Calculated properties

We ran r2SCAN ΔSCF on r2SCAN+rVV10 geometries on a C atom (in C9H22N3, which has no bond to the surface; bonded to 3 H and C; one of 4 alike) of reacted N,N'-diisopropyl-N'',N''-dimethylguanidine (turned into C9H22N3 (with H from the slab, with no bond to the surface)) on α-cristobalite SiO2(101) slab with single (Q3) silanols at a coverage of 4.9 nm⁻² (surface coverage 0.61 nm⁻²) (remark: not checked against measurements; other products may be lower) and found that its core-level C 1s binding-energy shift (relative to C bonded to 3 H and C in gaseous Hguan, a mean over 4 such atoms) is 0.64 eV, its initial-state part of the C 1s shift (relative to C bonded to 3 H and C in gaseous Hguan, a mean over 4 such atoms) is 1.17 eV and its final-state (screening) part of the C 1s shift (relative to C bonded to 3 H and C in gaseous Hguan, a mean over 4 such atoms) is -0.53 eV. We ran HSE06 ΔSCF on r2SCAN+rVV10 geometries on a C atom (bonded to F and 2 C, and to Hf of the surface) of intact adsorbed hexafluorobutadiene on bare (001) surface of monoclinic HfO2 (surface coverage 0.95 nm⁻²) (remark: not checked against measurements; the surface is metastable, as it has a lower form; at best metastable, as a reacted form is lower; a bond of the surface opens) and found that its core-level C 1s binding-energy shift (relative to C bonded to 2 C and F in gaseous C4F6) is -2.25 eV.